| formula | symmetry | case | functional | remark | result |
|---|---|---|---|---|---|
| Sn3Se5S | - | 2D form, +3% equibiaxial in-plane strain | DFT-PBEsol | - | mean nearest-neighbour (NN) spacing 2.685 Å; thickness between the outermost atoms 3.114 Å; min. Sn–1NN distance 2.624 Å; d_max from Sn to its first coordination shell 2.747 Å |
| trigonal Mn3HgSTe3 | P3m1 | - | PET-OMat-S (machine-learned potential) | - | volume per atom 30.6 Å^3/atom |
| cubic titanium orthosilicate | F-43m | - | r2SCAN+D3(BJ)-ATM | - | minimum optical phonon frequency ω_min at the Γ point (imaginary modes negative) -39.25 cm-1 |
| hafnium disulfide | - | 2D form | rev-vdW-DF2 | - | electron affinity (EA) 5.27 eV |
| monoclinic Rb4NiFe2O6 | C2/m | - | PBE+U | - | max. atomic spin moment ms 3.000 μ_B |
| orthorhombic RbLaSi4 | Pmmm | - | PET-OMat-S (machine-learned potential) | without LO-TO splitting | ω_max(Γ) 459 cm-1 |
| CdHgZn3Te5 | Cm | +2% uniaxial strain along [001] | HSE06@PBE | - | computed bandgap 1.38 eV |
| orthorhombic cesium niobate | Amm2 | - | DFT-PBE | - | formation energy -2.44 eV atom⁻¹ |